First-principles data

* Zn on Al's site near the interface of amorphous Al2O3 on amorphous InGaZnO4, 2.0 Å into the amorphous Al2O3 from interface 2, at a site bonded to 4 O: HSE06 (remark: one site in one model; a metastable level; involves a charge at which the stack's own anions bond to each other; not converged with the cell's size; this method missed its lab check; includes rebonding) mass-weighted displacement ΔQ between the charge states (+1/0) 8.4 amu^½ Å
* perovskite BaTiO3 with 1 La for Ba and 1 Al for Ti in 8 formula units, one quasi-random cell, stress-free, space group R3m, pseudocubic axes a ≤ b ≤ c, single domain at 0 K and fixed strain: r2SCAN+rVV10 with PBEsol's Born charges and ε∞ (remark: this method missed its lab check; seems to include a switch that may be irreversible; the cell is polar, so this may be a frozen ferroelectric's response) permittivity between fields of ±1 MV/cm (along c) 217, polarization induced by 1 MV/cm (along c, in the stiffer sense) 6.02 μC/cm², energy density stored at 1 MV/cm (along c, in the stiffer sense) 2.79 J/cm³, polarization induced by 1 MV/cm (along c, in the softer sense) 32.30 μC/cm², energy density stored at 1 MV/cm (along c, in the softer sense) 5.50 J/cm³
* the gas-phase dissociation MnCp(CO)2(N2) → MnCp(CO)2 + N2: PBE0-D3(BJ)//ωB97X-D3(BJ) (remark: not checked against measurements; the double hybrid and the other functionals disagree; a ground state's spin is unsure) bond dissociation energy at 0 K 0.89 eV
* α-cristobalite SiO2(101) with 4.9 single silanols per nm², band of the rock of CH3 bonded to N (the 3rd highest in wavenumber of 4 such; 5 modes per cell) at the reacting site after the step O-SiMe3* + SiH(NMe2)3 → O-SiH(NMe2)2* + SiMe3(NMe2) (earlier: SiMe3(NMe2) binds at O-H and loses NMe2 as HNMe2), 1.6 nm² cell: r2SCAN+rVV10 (remark: the product may have lower forms) share of the named motion in the band 76 %
* TiAl₃ (space group I4/mmm), solute Re atoms, rich limits from the elemental reference phases or the onset of spontaneous vacancy formation, neglecting secondary compound phases: r²SCAN (remark: this method missed its lab check; this route is in doubt) equilibrium activation energy of diffusion by Al vacancies, from its most stable site (Ti-rich) 2.91 eV, equilibrium activation energy of diffusion by Al vacancies, from its most stable site (Al-rich) 5.66 eV
* rutile SnO2 (space group P42/mnm), Zn on Sn's site next to interstitial H, charge 0, spin 1/2, about C1 symmetry, nucleus: Sn with 6 O at 2.01 to 2.15 Å, 2.15 Å from the atom with the most spin: DD-PBE0 on HSE06 geometries (remark: the isotropic part lacks core polarization) isotropic ¹¹⁹Sn hyperfine coupling a 142 MHz, axial ¹¹⁹Sn hyperfine coupling b (A∥ = a + 2b) 5.58 MHz
* h-BN (space group P6₃/mmc), Be_B–V_N complex, at the measured lattice, charge +1, spin 1/2, about Cs symmetry, nucleus: N with 3 B at 1.38 to 1.48 Å, 1.38 Å from the atom with the most spin, mean of 2 alike, the higher in isotropic coupling's size of 2 such: r2SCAN on HSE06 geometries (remark: this charge is never the stable one; the sign means little, as η is near 1) quadrupole coupling eQVzz/h of ¹⁴N 0.55 MHz
* paratellurite (tellurium dioxide), Au replacing Te: r2SCAN with HSE06 band edges (remark: spin-orbit coupling matters here, and is left out; less sure for a partly filled d or f shell; the host's gap may be too narrow) transition level above valence band (+1/-1) 1.07 eV, transition level below conduction band (+1/-1) 3.10 eV, transition level above valence band (-1/-2) 2.31 eV, transition level below conduction band (-1/-2) 1.85 eV, transition level above valence band (-2/-3) 2.66 eV, transition level below conduction band (-2/-3) 1.51 eV
* reaction MoH2Cp2* → MoH2(cyclo[CCHCHCHCH])(Cp)* + H* on Si-terminated tetragonal MoSi2(112) precovered with 19.4 Mo per nm², supercell area of 1.65 nm²: optB88-vdW//rev-vdW-DF2 (remark: the same calculation in rev-vdW-DF2 missed its lab check on clean surfaces' barriers; an adsorbate's ring lies on the surface, and has nearly left its metal; an adsorbed state may be short-lived) activation barrier from the adsorbed reactant 0.57 eV
* HfSiO₄ glass, reaction Si-O + CH3OH → Si-OCH3 + H-O of one molecule with one Si-O bond, one site chosen for a low-lying TS, bond length 1.6 Å, attacked Si neighbors: 4 O, leaving O neighbors: 1 Si + 1 Hf, Si–O–Hf angle: 151°: r2SCAN on r2SCAN+rVV10 geometries (remark: barely checked against measurements; a learned potential made the glass; probably about 0.2 eV too low, to judge by coupled cluster on molecules; the search is unsure in glasses with a metal; the attacked bond doesn't fully break) transition-state energy (relative to the free gas and the empty glass) 0.75 eV
* Mo2C (space group Pbcn), Ta migration by the interstitial mechanism, axes a < c < b: r²SCAN (remark: not checked against measurements) migration barrier (in all three dimensions) 1.91 eV, solution energy at the highest saddle (against bulk Ta) 6.86 eV, energy of the true interstitial above the lowest form, where it takes a host atom's site 0.88 eV, migration barrier as a true interstitial, never resting on a host atom's site 1.02 eV
* amorphous Ga-Zn oxide (Ga:Zn = 2:1), O atom (bonded to 3 Ga; 3.33 Å from the defect) at interstitial H (charge +1; as a hydroxyl; nearest metals Ga at 2.3 Å, Ga at 2.5 Å, Ga at 2.5 Å, Ga at 2.7 Å and Zn at 2.8 Å): LAK on r2SCAN geometries (remark: such values missed their lab check; a learned potential made the glass; includes a lasting rearrangement of the glass) quadrupole coupling C_Q of ¹⁷O 5.13 MHz
* HfO₂(1̄11) (monoclinic, hydroxylated, 2.3 terminal OH nm⁻² + 2.3 bridging OH nm⁻²), Cl atom (in Cl4W; bonded to W) of the adsorbed product of the step O-H* + WCl5 → O-WCl4* + HCl, at a coverage of 0.76/nm²: PBEsol ΔSCF on r2SCAN+rVV10 geometries (remark: not checked against measurements; the product may have lower forms) core-level Cl 2p3/2 binding-energy shift (relative to Cl bonded to H in gaseous HCl) -3.90 eV
* dissociation of adsorbed MoOCl₃ into adsorbed MoCl₃ and O on CO-precovered Mo(110) (10.7 CO per nm²), supercell area of 1.12 nm²: rev-vdW-DF2 (remark: the saddle has no imaginary mode on a rigid slab; an earlier saddle may be higher) Mo-O distance in the transition state (breaking bond) 3.02 Å, net Bader charge on the adsorbate in the transition state -1.07 e, zero-point correction to the forward barrier 0.00 eV
* GaAlAs₂ (P-4m2) with a substitutional Cd concentration of 3.4×10²⁰/cm³ (3.12% of Al lattice sites), atomically ordered alloy, neutral dopants on a regular lattice, r2SCAN cell of the dopant-free crystal, SOC off: LAK on r2SCAN geometries (remark: the same calculation in HSE06 missed its lab check) rise of the absorption edge (undoped host with as many holes in rigid bands) 0.153 eV, optical effective mass (undoped host with as many holes in rigid bands) 0.483 m_e, unscreened plasma energy (undoped host with as many holes in rigid bands) 0.988 eV
* amorphous In-Zn-O with In:Zn = 2:1, O atom (bonded to 2 In and 1 Zn; 3.46 Å from the defect) at interstitial H (charge +1; as a hydroxyl; nearest metals Zn at 2.4 Å, In at 2.5 Å, Zn at 2.5 Å, In at 2.9 Å and Zn at 3.1 Å): LAK on r2SCAN geometries (remark: such values missed their lab check; a learned potential made the glass) quadrupole coupling C_Q of ¹⁷O -3.97 MHz
* hydroxylated monoclinic ZrO₂(1̄11) surface (4.5 bridging OH/nm²), W atom (bonded to 6 F, and to 2 O of the surface) of intact adsorbed WF6, at a coverage of 0.75/nm²: PBEsol ΔSCF on r2SCAN+rVV10 geometries (remark: not checked against measurements; a bond of the surface opens; less sure, as electrons probably drifted into a level that the hole pulls down; less sure for a transition metal in a compound) core-level W 4f7/2 binding-energy shift (relative to W bonded to 6 F in gaseous WF6) -3.72 eV
* diffusion of the pair of substitutional S and a vacancy on Ni sites along the (111) twin boundary in MnP-type NiSi: PBEsol (remark: not checked against measurements; a lower path may exist) migration barrier (along [1-10]) 2.59 eV, migration barrier (in the plane, perpendicular to [1-10]) 2.59 eV, migration barrier in the easiest direction minus the bulk's 0.61 eV, migration barrier in the easiest direction minus the bulk's, plus the segregation energy -0.76 eV
* wurtzite GaN (space group P63mc), B on Ga's site next to Fe on Ga's site, charge +1, spin 3, about C1 symmetry, nucleus: Ga with 4 N at 1.93 to 1.94 Å, 4.49 Å from the atom with the most spin: HSE06 (remark: a state with opposed spins is lower; not HSE06's ground state; the isotropic part lacks core polarization) isotropic ⁶⁹Ga hyperfine coupling a -16.5 MHz, axial ⁶⁹Ga hyperfine coupling b (A∥ = a + 2b) 0.17 MHz
* a layer of atomic O on the stepped Rh(211) surface, 5.6 O atoms/nm²: rev-vdW-DF2 (remark: this method missed its lab check on pure metals) mean adsorption energy per O atom (O taken from gaseous H2O minus H2, negative if exothermic) 0.26 eV
* epitaxial Al₀.₂₅Ga₀.₇₅N on GaN(0001) with no misfit strain relaxation, Al atom (bonded to 3 N at 1.86 Å; 2.1 Å from the defect's centre; 0.9 Å into the Al0.25Ga0.75N from the interface at the N face (000-1) of GaN) at an N vacancy (charge +1; 1.6 Å into the Al0.25Ga0.75N from the interface at the N face (000-1) of GaN) in a stack: PBEsol ΔSCF on HSE06 geometries (remark: atoms' shifts narrowly missed their lab check; one small model of the interface; the alloy is an ordered stand-in; the frozen core made Al's shifts 12% off in test molecules) core-level Al 2p binding-energy shift (relative to the same atom without the defect) 0.72 eV, initial-state part of the Al 2p shift (relative to the same atom without the defect) 1.07 eV, final-state (screening) part of the Al 2p shift (relative to the same atom without the defect) -0.35 eV
* Ir(hfac)(CO)2 adsorbed on Ir(211) precovered with 5.5 O per nm², 1.82 nm² cell, hfac: hexafluoroacetylacetonate: rev-vdW-DF2 (remark: the layer rearranges into a higher form than its reference, and a lower one may exist; the search may have missed a lower arrangement of the layer) net Bader charge on the adsorbate -0.29 e, work function change on adsorption -0.23 eV, highest harmonic wavenumber of the adsorbate 3054 cm-1
* aqueous Ge-O scission with the HF/H₃O⁺ pair as the etchant (Ge(OH)-OGeOH cluster for GeO), 3 additional explicit water molecules, 1 M preassociated etchant, alternative associative pathway, not the lowest path found: r2SCAN-D4/SMD//B3LYP-D4 (remark: this method missed its lab check; rough, as a constrained structure stands in for a saddle) Gibbs energy barrier at 25 °C (largest rise from the reactants or any minimum reached first) 28.7 kJ/mol
* 4H-SiC (space group P6₃mc), Cl_C–N_C complex, 4H polytype, charge -1, spin 1/2, on the hexagonal site of C and the hexagonal site of C, about C1 symmetry, nucleus: Si with 4 C at 1.88 to 1.90 Å, 2.68 Å from the atom with the most spin: HSE06 (remark: the isotropic part lacks core polarization) isotropic ²⁹Si hyperfine coupling a -18.3 MHz, axial ²⁹Si hyperfine coupling b (A∥ = a + 2b) -1.53 MHz
* AlN(0001), with NH2 on three in four of the top Al atoms and NH3 on the rest, after adsorbing 6.0 HCl per nm², removal of one surface atom as NH3(g), 1.00 nm² cell: RPBE//r2SCAN+rVV10 (remark: not checked against measurements; an upper bound; the polar slab has an unscreened field) removal energy (at the easiest site found, with any ligands taken from the surface) 0.24 eV
* freestanding rutile-type TiO₂ (P42/mnm) nanosheet with (110) faces and a thickness of 6 cation layers, p(2×1), clean surfaces, 1 substitutional Zn at Ti sites with 1 O vacancy per 38 Å² cell, dopants in the middle of the film: r2SCAN+rVV10 (remark: not checked against measurements; the k-mesh can miss a band edge) ionisation energy (face with the higher vacuum level) 7.75 eV, ionisation energy (face with the lower vacuum level) 7.45 eV, electron affinity (face with the higher vacuum level) 5.58 eV, electron affinity (face with the lower vacuum level) 5.28 eV, computed band gap (counting any surface states) 2.17 eV
* additional F atom in a-Ta₅₀N₃₂O₁₈, in one cell, at the most stable site, with nearby atoms Ta 2.09, Ta 2.12, Ta 2.23, O 2.40 Å away, without zero-point energy: r²SCAN (remark: not checked against measurements; a learned potential made the glass) solution energy at the most stable site (per atom, from F2 gas) -4.20 eV
* diamond (C), Be_C–V_C complex, total spin moment of 1 μB in the +1 charge state and 0 μB in the 0 charge state: DD-r2SCAN (remark: such values missed their lab check) relaxation energy (charge +1, from the geometry of charge 0) 0.16 eV, Huang Rhys factor (charge +1, from the geometry of charge 0) 2.5, effective phonon energy (charge +1, along the +1/0 configuration coordinate) 65 meV, relaxation energy (charge 0, from the geometry of charge +1) 0.18 eV, Huang Rhys factor (charge 0, from the geometry of charge +1) 2.6, effective phonon energy (charge 0, along the +1/0 configuration coordinate) 69 meV
* Si₂N₂O glass, reaction Si-N + HCl → Si-Cl + H-N of one molecule with one Si-N bond, at one 1.87 Å bond picked for a low product, with the attacked Si bonded to 1 O and 3 N, and the leaving N to 3 Si at angles of 89° and 153° to the bond, at the transition state: r2SCAN+rVV10 (remark: a learned potential made the glass) Bader charge of the attacked Si 3.04 e, Bader charge of the leaving N -2.14 e, Bader charge of the molecule's Cl -0.52 e, Bader charge of the transferred H 0.38 e
* ZrSSe (Se-Zr-S from the bottom) on SnSe₂ bilayer midway between AbC AcB and AbC BaC stacking, stacking notation starts at the bottom, capitals mark anions, common in-plane lattice imposed on the layers: rev-vdW-DF2 (remark: not checked against measurements; sensitive to the choice of valence shells) energy relative to AbC AcB stacking 8.24 meV per unit cell, interlayer spacing between the facing atomic planes 3.142 Å
* tungstenite (WS₂) (space group P6₃/mmc), C_W: HSE06 (remark: a further charge may be stable) highest stable charge 0.00 e
* Ga dangling bond (backed by two As and one O) with Si in place of the Ga near the interface of Al2O3 on Ga-terminated GaAs(001), bottom cation-terminated (001) GaAs/Al₂O₃ interface #2, site 0.5 Å into GaAs: TASK (remark: one site in one model; the same calculation in HSE06 missed its lab check) transition level above valence band of GaAs (+1/0) 0.28 eV